First-principles data

* a free-standing (100) film of 8 cation layers cut from tetragonal (P42/nmc) ZrO2, indexed on a 3.6 × 3.6 × 5.2 Å cell, with 1 × (O replaced by 2 Cl) on each face per 37 Å² cell: r2SCAN+rVV10 (remark: not checked against measurements) average bond distance in metal layer 1 counting inward from the surface (mean of top and bottom) 2.168 Å, average bond distance in metal layer 2 counting inward from the surface (mean of top and bottom) 2.170 Å, average bond distance in metal layer 3 counting inward from the surface (mean of top and bottom) 2.167 Å, average bond distance in metal layer 4 counting inward from the surface (mean of top and bottom) 2.161 Å
* freestanding (010)-oriented HfO₂ thin film 2 cation layers thick, cut from the ferroelectric orthorhombic Pca2_1 phase, polar along c, each face carrying 2 H₂O per 26 Å² surface cell: r2SCAN+rVV10 (remark: not checked against measurements) average bond distance in metal layer 1 counting inward from the surface (mean of top and bottom) 2.121 Å
* unsupported 6-cation-layer Hf₀.₅Zr₀.₅O₂ (100) slab cleaved from the tetragonal P42/nmc phase, pristine surface, alternating planes of hafnium and zirconium, indexed using lattice parameters 3.6, 3.6 and 5.2 Å: r2SCAN+rVV10 (remark: not checked against measurements; the film left that phase as it relaxed, and what it became depends on the search) average bond distance in metal layer 1 counting inward from the surface (mean of top and bottom) 2.107 Å, average bond distance in metal layer 2 counting inward from the surface (mean of top and bottom) 2.132 Å, average bond distance in metal layer 3 counting inward from the surface (mean of top and bottom) 2.118 Å